Computed values

At the r²SCAN+rVV10 level, chalcopyrite AgGaSe2 shows a ΔE_f of -0.52 eV per atom. In experiments on it, the formation enthalpy is -239.4 kJ/mol (298 K, EMF).